Calculated properties

hexagonal SrSn₃O₄ (P6̄2c, no. 190), on the lattice of BaSn3O4 by r2SCAN+D3(BJ)-ATM -> theoretical VBM–CBM gap 2.22 eV
tetragonal Ti₂PtAu (P4/mmm, no. 123) by PBEsol -> DOS within ~0.2 eV of EF 1.064 states/eV per atom, mean carrier speed at the Fermi energy 3.862 10⁵ m/s, G_Hill 75.07 GPa, Hill Young's modulus EH 199.1 GPa, elastic modulus C11 243.3 GPa, elastic modulus C12 159.6 GPa
rhombohedral ZnSiN₂ (R3̄m, no. 166), +1% uniaxial strain along [11-20], other dimensions held by HSE06 -> theoretical VBM–CBM gap 3.59 eV
rhombohedral ordered Sc₀.₅Ga₀.₅N (R3̄m, no. 166), +2% uniaxial strain along [0001] by PBEsol -> atomic volume 10.4 Å^3/atom